First-principles data

Hf3TaRh2 (P4/mmm, #123)
functional: r2SCAN
formation energy: -0.60 eV/atom

Ga2AlAs3 (P6_3mc, #186)
functional: B3PW91
computed bandgap energy: 1.96 eV